Calculations on intermetallic CuAl₂ in I4₁/amd, No. 141 with r2SCAN meta-GGA yield a mean Bader atomic volume of copper of 18.0 Å3 and a mean Bader atomic volume of aluminum of 13.2 Å3. Calculations on intermetallic Ba₂MgPt₃Ga₄ in P4̄m2, No. 115 with r2SCAN meta-GGA yield a mean Bader atomic volume of barium of 24.9 Å3, a mean Bader atomic volume of magnesium of 7.4 Å3, a mean Bader atomic volume of platinum of 28.2 Å3 and a mean Bader atomic volume of gallium of 19.1 Å3. With r2SCAN+U+rVV10, we obtain for the cesium iron palladium chloride CsFe₂PdCl₈ in C2/m, No. 12 a mean Bader atomic volume of cesium of 37.7 Å3, a mean Bader atomic volume of iron of 11.1 Å3, a mean Bader atomic volume of palladium of 21.2 Å3 and a mean Bader atomic volume of chlorine of 30.9 Å3. With r2SCAN meta-GGA, we obtain for TiNbMn in I4mm a mean Bader atomic volume of titanium of 11.1 Å3, a mean Bader atomic volume of niobium of 17.7 Å3 and a mean Bader atomic volume of manganese of 15.9 Å3. With r2SCAN+rVV10, we obtain for intermetallic BaCoSn in P4/nmm, No. 129 a mean Bader atomic volume of barium of 31.4 Å3, a mean Bader atomic volume of cobalt of 17.6 Å3 and a mean Bader atomic volume of tin of 35.1 Å3. Calculations on intermetallic TiMn₄Co₁₀Ga₅ in R3̄m, No. 166 with r2SCAN meta-GGA yield a mean Bader atomic volume of titanium of 8.9 Å3, a mean Bader atomic volume of manganese of 10.4 Å3, a mean Bader atomic volume of cobalt of 12.3 Å3 and a mean Bader atomic volume of gallium of 11.9 Å3. With r2SCAN meta-GGA, we obtain for the hafnium copper indium nitride Hf₄CuInN₂ in P6̄m2, No. 187 a mean Bader atomic volume of hafnium of 14.1 Å3, a mean Bader atomic volume of copper of 20.8 Å3, a mean Bader atomic volume of indium of 25.4 Å3 and a mean Bader atomic volume of nitrogen of 11.9 Å3. Calculations on InSn5 in Cmmm with r2SCAN meta-GGA yield a mean Bader atomic volume of indium of 25.2 Å3 and a mean Bader atomic volume of tin of 27.5 Å3.